Formula & Symmetry & System & Method & Remark & Result \\
\hline
MnCu$_4$Hg$_5$ & P4/mmm, tetragonal & -2.4% (001) biaxial strain & DFT-PBEsol & doubtful & elastic strain energy 3.756 meV/atom \\
Fe$_{13}$Ge$_3$ & Pm$\bar{3}$m, cubic & +1.5% (001) biaxial strain & DFT (r2SCAN) & doubtful & elastic strain energy -0.020 meV/atom; average in-plane normal stress (+ tensile, − compressive) 0.481 GPa \\
KBa$_2$BiO$_5$ & Immm, orthorhombic & -0.5% (010) biaxial strain & DFT (r2SCAN) & - & elastic strain energy 0.502 meV/atom; average in-plane normal stress (+ tensile, − compressive) -0.866 GPa \\
Au$_4$AgCuAl$_2$ & R$\bar{3}$m, rhombohedral & [11$\bar{2}$0]–[1$\bar{1}$00] shear strain: +4.5% & MACE-MPA-0 (machine-learned potential) & - & elastic strain energy 2.962 meV/atom; stress in shear 1.286 GPa \\
SrHOF & P6$_3$mc, hexagonal & [1$\bar{1}$00]–[11$\bar{2}$0] shear strain: +3% & DFT (r2SCAN) & - & elastic strain energy 0.757 meV/atom; stress in shear 0.601 GPa \\
Li$_2$ZnBr$_2$I$_2$ & P1, triclinic & under uniaxial strain of -1% in the [010] direction & MACE-MPA-0 (machine-learned potential) & - & elastic strain energy 0.108 meV/atom; uniaxial stress (+ tensile, − compressive) -0.104 GPa \\
Sb$_2$Te$_3$ & R$\bar{3}$c, rhombohedral & under uniaxial strain of +2% in the [1$\bar{1}$00] direction & hybrid DFT (HSE06) & - & elastic strain energy -5.135 meV/atom; uniaxial stress (+ tensile, − compressive) -0.204 GPa \\
BaSn$_2$Te$_3$ & P$\bar{3}$m1, trigonal & under uniaxial strain of -1.2% in the [0001] direction & PET-OMat-S (machine-learned potential) & - & elastic strain energy 0.489 meV/atom; uniaxial stress (+ tensile, − compressive) -0.358 GPa \\
HfS$_3$ & P2$_1$/m, monoclinic & under uniaxial strain of +1% in the [010] direction & r2SCAN+D3(BJ) & - & elastic strain energy 0.954 meV/atom; uniaxial stress (+ tensile, − compressive) 1.579 GPa \\
YFeGa & P4/nmm, tetragonal & +2% (110) biaxial strain & PET-OMAD-S (machine-learned potential) & - & elastic strain energy 6.858 meV/atom; average in-plane normal stress (+ tensile, − compressive) 2.960 GPa \\
Ni$_2$PtAl$_3$ & P3m1, trigonal & +0.5% (10$\bar{1}$0) biaxial strain & EAM (force field) & - & elastic strain energy 0.365 meV/atom; average in-plane normal stress (+ tensile, − compressive) 0.817 GPa \\
ScPt$_2$Ga$_7$ & I4/mmm, tetragonal & +1.2% (110) biaxial strain & DFT-PBEsol & doubtful & elastic strain energy 2.105 meV/atom \\
ordered Cd$_{0.5}$Hg$_{0.5}$S$_{0.25}$Te$_{0.75}$ & P3m1, trigonal & (0001) plane strained biaxially by +1%, remaining dimensions unchanged & SevenNet-0 (machine-learned potential) & - & elastic strain energy 1.571 meV/atom; average in-plane normal stress (+ tensile, − compressive) 0.721 GPa \\
ZnS & P63mc & +1.2% uniaxial strain along [11-20] & Stillinger-Weber (force field) & - & elastic strain energy 0.520 meV/atom; uniaxial stress (+ tensile, − compressive) 0.696 GPa \\
Zn3SSeTe & Imm2 & -1.5% uniaxial strain along [010] & Stillinger-Weber (force field) & - & elastic strain energy 1.815 meV/atom; uniaxial stress (+ tensile, − compressive) -1.630 GPa \\
bcc Fe & - & under uniaxial strain of -2.4% in the [111] direction & EAM (force field) & - & elastic strain energy 6.040 meV/atom; uniaxial stress (+ tensile, − compressive) -6.867 GPa \\